Calculated properties

## PtCd2In (P42/mnm)
r2SCAN+rVV10 results
mean atomic volume: 22.4 Å³ per atom

## Ti3Nb2Mo (P21/m), (010) surface
r2SCAN meta-GGA results
workfunction: 4.51 eV

## AgHg2InSe4 (I-4)
the study of doping limits (r2SCAN+rVV10, against HSE06's band edges) results
E_pin(p-type) − E_VBM: 0.41 eV
n-type pinning energy below the CBM: -0.547 eV

## Ca3Fe2O7 (Cmc21)
r2SCAN meta-GGA results
elongation of the crystal's equilibrium form: 1.04
equilibrium morphology flatness: 1.02
Wulff area ratio A_{hkl}/A_total for the dominant form: 25 %
Wulff-shape surface energy Σγ_hkl A_hkl/ΣA_hkl: 0.973 J m-2
formation energy of a 5-nanometer particle: -2.343 eV/atom
equilibrium crystal shape (ECS) sphericity Ψ: 0.90